VASP (PBEsol, Makov-Payne) predicts that the C defect in Al$_{22}$Ga$_{24}$In$_2$N$_{48}$ (+2% strain) has a (+/−) CTL depth of -0.311 eV, an effective correlation energy U_eff of 0.700 eV and an optical ionisation energy (E$_{opt}$) of 0.478 eV. VASP (PBEsol, Makov-Payne) predicts that the Sn defect in Al$_{26}$Ga$_{20}$B$_2$N$_{48}$ (−1% strain) has a (+/−) CTL depth of -0.289 eV and an effective correlation energy U_eff of 0.677 eV. HSE (32% exact exchange) with Kumagai-Oba charge correction predicts that the Si defect in Al$_{35}$Ga$_{11}$B$_2$N$_{48}$ (−1.5% strain) has a (+/−) CTL depth of 0.209 eV and an optical ionisation energy (E$_{opt}$) of 1.65 eV. VASP (PBEsol, Makov-Payne) predicts that Ge-doped Al$_{35}$Ga$_{10}$In$_3$N$_{48}$ has a (+/−) CTL depth of -0.343 eV, an effective correlation energy U_eff of 0.775 eV and an optical ionisation energy (E$_{opt}$) of 1.41 eV. Our DFT code (r2SCAN, Freysoldt) gives Si-doped Al$_{43}$Ga$_5$N$_{48}$ a (+/−) CTL depth of -0.313 eV, an effective correlation energy U_eff of 0.735 eV and an optical ionisation energy (E$_{opt}$) of 1.20 eV. VASP (PBEsol, Makov-Payne) predicts that the C defect in Al$_{43}$Ga$_3$In$_2$N$_{48}$ (+2% strain) has a (+/−) CTL depth of 0.477 eV and an effective correlation energy U_eff of 0.154 eV. VASP (PBEsol, Makov-Payne) gives the Ge defect in Al$_{48}$N$_{48}$ (+1% strain) a (+/−) CTL depth of 0.447 eV, an effective correlation energy U_eff of -0.566 eV and an optical ionisation energy (E$_{opt}$) of 1.97 eV. VASP (PBEsol, Makov-Payne) predicts that C in Al22Ga26N48 at −0.5% strain has a (+/−) CTL depth of -0.201 eV, an effective correlation energy U_eff of 0.485 eV and an optical ionisation energy (E$_{opt}$) of 1.04 eV.